Simulation summary

anatase (titanium(IV) oxide), +4.5% shear strain between [110] and [001] / PBEsol / average nearest-neighbor distance 1.927 angstrom / minimum first-shell coordination distance d_min of O 1.927 angstrom / longest center-to-vertex distance in the O coordination polyhedron 1.985 angstrom
TiAl [P2/m], +4.5% shear strain between [001] and [010] / PBEsol / average nearest-neighbor distance 2.679 angstrom / minimum first-shell coordination distance d_min of Ti 2.720 angstrom / longest center-to-vertex distance in the Ti coordination polyhedron 3.276 angstrom
In₃GaAl₂N₆ [P3m1], -3% uniaxial strain along [0001], other dimensions held / PBEsol / average nearest-neighbor distance 1.969 angstrom / minimum first-shell coordination distance d_min of Ga 1.923 angstrom / longest center-to-vertex distance in the Ga coordination polyhedron 1.996 angstrom
BiSbSe₃, sheet / PBEsol / average nearest-neighbor distance 2.804 angstrom / thickness between the outermost atoms 6.935 angstrom / a-axis length 4.047 angstrom / b-axis length 7.031 angstrom / average first-shell bond length around the Se site 2.914 angstrom